AgNbS3 [Cmcm]; SG4 (remark: doubtful: it includes the strain energy of another functional's geometry); formation energy from the elements: -0.69 eV atom⁻¹
Hf₂ZrNbN₃ [#160]; hybrid DFT (HSE06) (remark: doubtful: it includes the strain energy of another functional's geometry); formation energy from the elements: -1.34 eV atom⁻¹
BiTe₂Br₄ [#2]; r2SCAN+D3(BJ); formation energy from the elements: -0.69 eV atom⁻¹
RbHgSbSe3 [P21/c]; SCAN (remark: doubtful: it includes the strain energy of another functional's geometry); formation energy from the elements: -0.59 eV atom⁻¹